DFT results

When a 2D sheet of HfPtS4 (#10) (2 ML) is calculated with DFT (LDA), the calculated bandgap is 0.90 eV. We ran DFT (PBEsol) on Mg3ZnO4 (#166) and found that its calculated bandgap is 3.26 eV. When the (110) surface of chalcopyrite-type ZnSnP2 (3.9 Å thick layer) is calculated with DFT (PBE), the calculated bandgap is 1.17 eV. As measured, ZnSnP2 (chalcopyrite, I-42d) has a band gap of 1.45 eV (300 K, direct, undoped). When Cu3Ni3SeS5 (#156) is calculated with DFT (PBEsol), the calculated bandgap is 0.00 eV. When the (100) surface of RuCoGeSi (#4) (4.6 Å thick layer) is calculated with DFT (PBE), the calculated bandgap is 0.00 eV. When BaMn2P2 (#139) is calculated with DFT (PBE), the calculated bandgap is 0.00 eV. We ran DFT (r2SCAN) on the (110) surface of chalcopyrite CdGeAs2 (6.3 Å thick layer) and found that its calculated bandgap is 0.67 eV. Measurements on bulk CdGeAs2 (chalcopyrite, I-42d) find a band gap of 0.54 eV. When SrCaHfSnO6 (I-4) is calculated with DFT (PBEsol), the calculated bandgap is 4.13 eV.